## LiTlZrBr6 (P-31c)
r2SCAN+rVV10 results
Zr–Br nearest-neighbor distance: 2.64 Å
Li–Br nearest-neighbor distance: 2.71 Å
Tl–Br nearest-neighbor distance: 3.24 Å